Calculated properties

Task: estimate the LAK result for Ru5Pt3Al8 in Pm-3m (remark: doubtful).
Answer: density of states within about 0.4 eV of the Fermi level 0.218 states/eV per atom

Task: estimate the HSE06 hybrid DFT result for GaB4P4Sb in I-4.
Answer: lattice constant a 7.626 Å, lattice constant c 4.865 Å, density 4.210 g/cm³, mean distance to the nearest neighbour 2.040 Å and mean distance from P to its 3 nearest neighbours 1.982 Å

Q: What does r2SCAN meta-GGA give for ordered Hf0.5Zr0.5TiAs in I4mm?
A: The density of states within about 0.4 eV of the Fermi level is 0.530 states/eV per atom.

Task: estimate the r2SCAN meta-GGA result for the (1 1 0) Ta5W surface in P4/mmm (6.9 Å thick film).
Answer: mean distance to the nearest neighbour 2.760 Å, distance between the film's outermost nuclei 4.537 Å and shortest distance between two atoms 2.718 Å

Task: estimate the DFT (PBEsol) result for V3C in Pnma.
Answer: formation energy -0.39 eV per atom

Task: estimate the r2SCAN meta-GGA result for In2Ga13Al9N15P9 in Cm (middle impurity pair).
Answer: density of states within about 0.4 eV of the Fermi level 0.054 states/eV per atom

Task: estimate the DFT (PBEsol) result for the (11-20) surface of Y2CN2O2 in P-3m1 (9.2 Å film).
Answer: electron affinity 1.49 eV

Q: What does r2SCAN meta-GGA give for the (0 1 0) InAl2As3 surface in Cc (6.2 Å thick film)?
A: The electron affinity is 4.60 eV.

Q: What does r2SCAN meta-GGA give for the Mn_Ta[0] defect in Ta3Mn in Pm-3n (32-atom host supercell)?
A: The density of states within about 0.4 eV of the Fermi level is 0.954 states/eV per atom.

Task: estimate the HSE06 hybrid DFT result for the (1 0 0) Ag4Al surface in I4/m (9.5 Å thick film) (remark: doubtful: it includes the strain energy of another functional's geometry).
Answer: surface energy 1.04 J/m²

Task: estimate the M06-SX result for Na4CuAgCl6 in Cmmm (remark: doubtful: it includes the strain energy of another functional's geometry).
Answer: energy of mixing from Na2AgCl3 and Na2CuCl3 in the I4/mmm structure 1.281 meV/atom

Q: What does DFT (PBEsol) give for BaAg2VS4 in I222?
A: The lattice constant a is 6.447 Å, the lattice constant b is 6.988 Å, the lattice constant c is 7.940 Å, the density is 4.941 g/cm³, the mean distance to the nearest neighbour is 2.393 Å and the shortest distance between two atoms is 2.210 Å.

Task: estimate the DFT (PBEsol) result for the (1 0 0) SrAg3Ga surface in I4mm (4.7 Å thick film).
Answer: work function 3.51 eV

Q: What does GAM give for the (10-10) CsInBr3 surface in R-3 (7.0 Å thick film)?
A: The computed band gap is 1.29 eV.

Q: What does HSE06 hybrid DFT give for the (110) surface of Mg2SeTe in I-42d (4.4 Å film)?
A: The computed band gap is 3.80 eV.

Task: estimate the r2SCAN-L result for the V_Zr[0] defect in HfZr2Cr2N5 in C2/m (vs. pure elements, 30 atoms/cell) (remark: doubtful: it includes the strain energy of another functional's geometry).
Answer: formation energy 1.85 eV

Q: What does MS0 give for HfZr2CN2 in I4/mmm (remark: doubtful: it includes the strain energy of another functional's geometry)?
A: The formation energy is -1.56 eV per atom.

Q: What does vdW-DF-C09 give for MgFeCr3AlO8 in R3m (remark: not the ground state)?
A: The density of states within about 0.4 eV of the Fermi level is 0.227 states/eV per atom, the spin polarisation near the Fermi level is -83.08 % and the largest spin moment on one atom is 3.576 μB.

Q: What does B3LYP give for CrAlF6 in P-31c?
A: The computed widest gap near the Fermi level is 5.659 eV, the computed gap between filled and empty levels is 5.659 eV and the largest spin moment on one atom is 2.574 μB.

Q: What does r2SCAN meta-GGA give for ZrTa7C4 in P3m1?
A: The computed band gap is 0.00 eV.

Task: estimate the DFT-LDA result for the Sn_Zr[0] defect in SnZr2MoS8 in C2/m (vs. pure elements, 24 atoms/cell) (remark: doubtful: it includes the strain energy of another functional's geometry).
Answer: formation energy 3.73 eV

Task: estimate the HSE06 hybrid DFT result for ordered CdSe0.5Te0.5 in I-42d.
Answer: formation energy -0.66 eV per atom

Q: What does HSE06 hybrid DFT give for the (11-20) surface of Ca4Ag2InGa in R-3m (10.4 Å film) (remark: doubtful: it includes the strain energy of another functional's geometry)?
A: The surface energy is 0.63 J/m².

Q: What does DFT (PBEsol) give for the (101) surface of MgGa2Te4 in I-42m (21.4 Å film)?
A: The ionization energy is 5.24 eV.